monoclinic Cu8Nb8O23 in Pm, #6 (treated as non-magnetic) was studied in r2SCAN, where its calculated density equals 4.89 g/cm³ and its atomization energy per atom equals 5.87 eV per atom.
Within r2SCAN, a (11-20)-oriented hexagonal SrPd2Ag3 surface in P6/mmm, #191 is found to have a γ_surf of 1.04 J/m2.
a (0001)-oriented hexagonal Nb2Ni3Ga surface in P63/mmc, #194 was studied in r2SCAN, where its work function equals 4.20 eV.
rhombohedral Li5Ba2Cd12 in R-3m, #166 was studied in r2SCAN+rVV10, where its calculated density equals 6.39 g/cm³, its energy relative to competing phases equals 20 meV atom⁻¹, its atomization energy per atom equals 1.76 eV per atom and its density of states at the Fermi level equals 0.53 per eV per atom.
a (010)-oriented orthorhombic CuIrO4 surface in Cmmm, #65 was studied in RPBE (remark: relaxed again to a b axis 21% longer than its try's), where its RPBE E_ad(OH) equals 2.08 eV, its RPBE E_ad(OOH) equals 4.86 eV and its E_ads(OH) − E_ads(OOH) (RPBE) equals -2.78 eV.
Within r2SCAN+U, MnPO4 in Pnma is found to have a formation energy per atom of -2.33 eV per atom.
Within r2SCAN, orthorhombic zirconium digermanide in Cmcm, #63 is found to have a formation energy per atom of -0.63 eV per atom.
a (001)-oriented tetragonal VNi2Ir surface in P4/mmm, #123 was studied in r2SCAN, where its γ_surf equals 2.86 J/m2.
Within r2SCAN+rVV10, tetragonal CePt2In6Sn in I4/mmm, #139 is found to have a calculated density of 9.61 g/cm³, an energy relative to competing phases of -7 meV atom⁻¹, an atomization energy per atom of 4.19 eV per atom and a density of states at the Fermi level of 0.40 per eV per atom.
triclinic Lu6In5SbO18 in P1, #1 was studied in r2SCANh, where its volume equals 13.4 Å3/atom.
MgCdZn2Se4 in I-4 was studied in r2SCAN+rVV10, where its shear modulus equals 21 GPa and its E equals 57 GPa.
Within r2SCAN, a (011)-oriented orthorhombic La5Te3 surface in Pnma, #62 is found to have a work function of 2.97 eV.
Within r2SCAN+U+rVV10, triclinic CrZr2O6 in P-1, #2 is found to have a shear modulus of 116 GPa and an E of 300 GPa.
monoclinic Ca5Pb2SnBr16 in Cm, #8 was studied in HSEsol, of the electrons alone, at long wavelengths, where its refractive index n equals 1.838 and its n_max − n_min equals 0.031.
tetragonal CdZnGe2P4 in I-4, #82 was studied in r2SCAN+rVV10, where its computed bandgap energy equals 1.37 eV.
Within PBEsol, the (10-11) surface of Zr2AlC MAX phase in P63/mmc is found to have a γ_surf of 2.01 J/m2.